Calculated properties

formula	symmetry	case	functional	remark	result
Mo2Ta2Se3Te5	-	sheet	PBE+D3(BJ)	-	average distance from each atom to its closest neighbor 2.682 Å; vertical distance between the top and bottom atoms 10.62 Å; a-axis lattice constant 3.365 Å; b-axis lattice constant 6.303 Å; average distance from the Ta site to its 8 nearest neighbors 2.788 Å
dibismuth tritelluride (Bi2Te3)	-	2D slab, isotropic in-plane strain of -1%	DFT-PBE	-	average distance from each atom to its closest neighbor 3.114 Å; vertical distance between the top and bottom atoms 7.649 Å; shortest Bi–X distance (X in the first shell) 3.074 Å; longest Bi–neighbour distance in the first coordination sphere 3.277 Å
carbon (C)	-	2D slab, uniaxial strain ε_yy = +1%, y in-plane and ⊥ shortest lattice vector	DFT-PBEsol	doubtful: the k-mesh, or the interpolation on it, may be too coarse	average distance from each atom to its closest neighbor 1.422 Å; shortest C–X distance (X in the first shell) 1.422 Å; longest C–neighbour distance in the first coordination sphere 1.434 Å; resulting in-plane strain in the transverse direction -0.245 %
Fe5Ni3	#5	uniaxial strain ∥ [010]: -4.5%, transverse dimensions constant	DFT-PBEsol	-	average distance from each atom to its closest neighbor 2.386 Å; shortest Fe–X distance (X in the first shell) 2.356 Å; longest Fe–neighbour distance in the first coordination sphere 2.574 Å
Ga2Al2SbAs3	#42	+3.6% [001]/[010] shear strain	DFT-PBEsol	-	average distance from each atom to its closest neighbor 2.478 Å; shortest Al–X distance (X in the first shell) 2.458 Å; longest Al–neighbour distance in the first coordination sphere 2.624 Å
NbW3Se8	-	2D slab, same cell size and shape as NbW3S8	DFT-PBEsol	-	average distance from each atom to its closest neighbor 2.517 Å; vertical distance between the top and bottom atoms 3.503 Å; average distance from the Se site to its 3 nearest neighbors 2.523 Å
TaMoS2Se2	-	2D slab, isotropic in-plane strain of +1%	DFT-PBEsol	-	average distance from each atom to its closest neighbor 2.456 Å; vertical distance between the top and bottom atoms 3.281 Å; shortest Ta–X distance (X in the first shell) 2.442 Å; longest Ta–neighbour distance in the first coordination sphere 2.592 Å
Ge2PbC3	-	2D slab, isotropic in-plane strain of +4.8%	DFT-PBEsol	-	average distance from each atom to its closest neighbor 1.985 Å; vertical distance between the top and bottom atoms 7.488 Å; shortest C–X distance (X in the first shell) 1.854 Å; longest C–neighbour distance in the first coordination sphere 1.994 Å
palladium disulfide (PdS2)	#61	uniaxially strained by -2% along [001]	PBE+D3(BJ)	doubtful: the k-mesh, or the interpolation on it, may be too coarse	average distance from each atom to its closest neighbor 2.170 Å; shortest S–X distance (X in the first shell) 2.082 Å; mean strain normal to the load axis 0.317 %
TiTaNbCo9	#38	uniaxial strain ∥ [001]: -4.5%, transverse dimensions constant	DFT-PBE	-	average distance from each atom to its closest neighbor 2.436 Å; shortest Ti–X distance (X in the first shell) 2.428 Å; longest Ti–neighbour distance in the first coordination sphere 2.568 Å
TiSi2O6	#21	biaxially strained by +3% in the (001) plane, cell otherwise fixed	DFT-PBE	-	average distance from each atom to its closest neighbor 1.681 Å; shortest Si–X distance (X in the first shell) 1.659 Å; longest Si–neighbour distance in the first coordination sphere 1.663 Å
Ni5Te8	#164	biaxially strained by +1.6% in the (11-20) plane, cell otherwise fixed	DFT-PBE	-	average distance from each atom to its closest neighbor 2.628 Å; shortest Te–X distance (X in the first shell) 2.613 Å; longest Te–neighbour distance in the first coordination sphere 2.690 Å
Al2PAs	#160	same cell size and shape as Ga2PAs	DFT-PBEsol	-	average distance from each atom to its closest neighbor 2.381 Å; average distance from the Al site to its 4 nearest neighbors 2.403 Å
BiI3	P-3	+3.6% biaxial strain in the (0001) plane, other dimensions held	PBE+D3(BJ)	-	average distance from each atom to its closest neighbor 3.104 Å; shortest Bi–X distance (X in the first shell) 3.102 Å; longest Bi–neighbour distance in the first coordination sphere 3.122 Å
MgCdSn2O6	#146	biaxially strained by +2% in the (0001) plane, cell otherwise fixed	DFT-PBEsol	-	average distance from each atom to its closest neighbor 2.099 Å; shortest Mg–X distance (X in the first shell) 2.122 Å; longest Mg–neighbour distance in the first coordination sphere 2.244 Å
SnSb2Te4	-	2D slab, isotropic in-plane strain of +1.6%	DFT-PBE	-	average distance from each atom to its closest neighbor 3.095 Å; vertical distance between the top and bottom atoms 10.96 Å; shortest Te–X distance (X in the first shell) 3.031 Å; longest Te–neighbour distance in the first coordination sphere 3.223 Å
L11 PtCu	-	uniaxial strain ∥ [0001]: +2%, transverse dimensions constant	DFT-PBE	-	average distance from each atom to its closest neighbor 2.712 Å; shortest Cu–X distance (X in the first shell) 2.712 Å; longest Cu–neighbour distance in the first coordination sphere 2.741 Å
ReSSe	#164	biaxially strained by +2% in the (0001) plane, cell otherwise fixed	PBE+D3(BJ)	-	average distance from each atom to its closest neighbor 2.437 Å; shortest Se–X distance (X in the first shell) 2.580 Å; longest Se–neighbour distance in the first coordination sphere 2.580 Å
westerveldite (iron monoarsenide)	-	biaxially strained by +1.5% in the (100) plane, cell otherwise fixed	DFT-PBEsol	-	average distance from each atom to its closest neighbor 2.319 Å; shortest As–X distance (X in the first shell) 2.319 Å; longest As–neighbour distance in the first coordination sphere 2.490 Å
Al2TeSe	#160	same cell size and shape as Ga2TeSe	PBE+D3(BJ)	-	average distance from each atom to its closest neighbor 2.550 Å; average distance from the Al site to its 4 nearest neighbors 2.566 Å
tetragonal strontium bismuth tantalum oxide	-	biaxially strained by -3% in the (001) plane, cell otherwise fixed	DFT (r2SCAN)	-	average distance from each atom to its closest neighbor 2.081 Å; shortest O–X distance (X in the first shell) 1.884 Å; longest O–neighbour distance in the first coordination sphere 2.273 Å
GaIn3Sb4	#38	uniaxial strain ∥ [010]: +3.6%, transverse dimensions constant	DFT-PBEsol	-	average distance from each atom to its closest neighbor 2.778 Å; shortest Sb–X distance (X in the first shell) 2.733 Å; longest Sb–neighbour distance in the first coordination sphere 2.884 Å
InSbTe3	-	2D slab, isotropic in-plane strain of -2%	DFT-PBEsol	-	average distance from each atom to its closest neighbor 2.942 Å; vertical distance between the top and bottom atoms 7.220 Å; shortest Sb–X distance (X in the first shell) 2.962 Å; longest Sb–neighbour distance in the first coordination sphere 3.120 Å
BaPd5	#191	+6.75% [11-20]/[1-100] shear strain	DFT (LDA)	-	average distance from each atom to its closest neighbor 2.711 Å; shortest Pd–X distance (X in the first shell) 2.625 Å; longest Pd–neighbour distance in the first coordination sphere 2.797 Å